Computed values

Crystal; Space group; Functional; Result
Fe2HfSe4 (iron hafnium selenide); P4122, no. 91; r2SCAN+rVV10; atomic volume 22 Å³ per atom
AcRhS3 (actinium rhodium sulfide); Pnma, no. 62; r2SCAN+rVV10; "ρ_calc 6.90 g/cm3; signed distance to the hull of all other phases (positive above) 11 meV per atom; cohesive energy Ec 5.37 eV/atom"